According to WC, the (110) surface of rock-salt SrTe [Fm-3m] (9.5 Å film) has an E_surf of 0.7 J m-2. According to GGA-PBE, the (11-20) face of Al2O3 (aluminum oxide) [R-3] (thickness t = 4.8 Å) (remark: doubtful: it includes the strain energy of another functional's geometry) has an E_surf of 1.5 J m-2. As measured, Al2O3 (phase not stated) has a mean surface energy of 0.905 J/m² (polycrystal). According to GGA-PBE, the (110) face of L21 TiFe2Sn (thickness t = 8.4 Å) (remark: doubtful: it includes the strain energy of another functional's geometry) has an E_surf of 2.0 J m-2. According to PET-MAD-S 1.6 (machine-learned potential), the (100) face of SrLaBi [I4/mmm] (thickness t = 4.9 Å) has an E_surf of 0.7 J m-2. At the rVV10 level, the (10-10) face of IrPd3 [P-3m1] (thickness t = 9.4 Å) (remark: doubtful: it includes the strain energy of another functional's geometry) shows an E_surf of 1.9 J m-2. According to PET-OMAD-S (machine-learned potential), the (11-20) face of TaNbCN [R-3m] (thickness t = 6.3 Å) has an E_surf of 3.0 J m-2. At the BLYP level, the (110) surface of YScN2 [P4/mmm] (16.5 Å film) (remark: doubtful: it includes the strain energy of another functional's geometry) shows an E_surf of 0.7 J m-2. According to rSCAN, the (100) face of ordered Hf0.5Ti0.5Si [Pmn21] (thickness t = 5.5 Å) (remark: doubtful: it includes the strain energy of another functional's geometry) has an E_surf of 1.9 J m-2. At the PBE+D3(BJ) level, the (11-20) surface of BeCdSSe [R3m] (5.8 Å film) (remark: doubtful: it includes the strain energy of another functional's geometry) shows an E_surf of 0.7 J m-2. At the PET-OMat-S (machine-learned potential) level, the (110) face of ordered W0.5Mo0.5Si2 [P4/mmm] (thickness t = 4.5 Å) shows an E_surf of 2.0 J m-2. At the GGA-PBE level, the (11-20) face of wurtzite gallium(III) arsenide [P63mc] (thickness t = 4.1 Å) shows an E_surf of 0.4 J m-2. In the lab, GaAs (F-43m) shows a surface energy of 0.76 J/m² (single crystal, (110) face, double cantilever beam). According to r2SCAN+D4, the (10-10) surface of wurtzite AlP [P63mc] (13.4 Å film) has an E_surf of 1.0 J m-2. At the GGA-PBE level, the (010) face of Y2Sc3AlN6 [C2/m] (thickness t = 9.7 Å) shows an E_surf of 2.1 J m-2. According to GGA-PBEsol, the (11-20) surface of rhombohedral Sb [R-3m] (8.7 Å film) (remark: doubtful: it includes the strain energy of another functional's geometry) has an E_surf of 0.4 J m-2. At the GGA-PBE level, the (11-20) face of ordered HgS0.5Se0.5 [P3m1] (thickness t = 8.7 Å) shows an E_surf of 0.1 J m-2. At the WC level, the (11-20) face of TiMoC2 [R-3m] (thickness t = 6.1 Å) (remark: doubtful: it includes the strain energy of another functional's geometry) shows an E_surf of 3.3 J m-2. At the GGA-PBE level, the (001) face of α-strontium disilicide (thickness t = 8.1 Å) (remark: doubtful: it includes the strain energy of another functional's geometry) shows an E_surf of 0.8 J m-2. At the GGA-PBEsol level, the (110) face of B2 YRh (thickness t = 4.8 Å) shows an E_surf of 1.3 J m-2. According to PET-OMat-S (machine-learned potential), the (11-20) face of alpha-sodium cobalt oxide (thickness t = 7.2 Å) has an E_surf of 1.1 J m-2. According to r2SCAN+rVV10, the (100) surface of PbSbO2Cl [Cmcm] (8.5 Å film) (remark: doubtful: it includes the strain energy of another functional's geometry) has an E_surf of 0.8 J m-2. According to MACE-MPA-0 (machine-learned potential), the (11-20) face of ordered Ta0.5Nb0.5C [P-6m2] (thickness t = 9.3 Å) has an E_surf of 2.7 J m-2. According to r2SCAN+D3(BJ), the (0001) face of hexagonal close-packed lanthanum (thickness t = 9.1 Å) (remark: doubtful: it includes the strain energy of another functional's geometry) has an E_surf of 0.9 J m-2. At the GGA-PBE level, the (100) face of Ge2Sb2Te5 (GST-225) [P-1] (thickness t = 10.2 Å) (remark: doubtful: it includes the strain energy of another functional's geometry) shows an E_surf of 0.1 J m-2. At the PET-OMAD-S (machine-learned potential) level, the (110) surface of Ag [Fm-3m] (4.4 Å film) shows an E_surf of 1.3 J m-2. When Ag (Fm-3m) is measured, the mean surface energy is 1.14 J/m² (crystal-vapour).